cubic Ag in Fm-3m, no. 225, under biaxial strain of -3% in the (001) plane, other dimensions fixed
functional: EAM (force field)
strain energy: 23.37 meV per atom
average in-plane stress (tensile positive): -7.902 GPa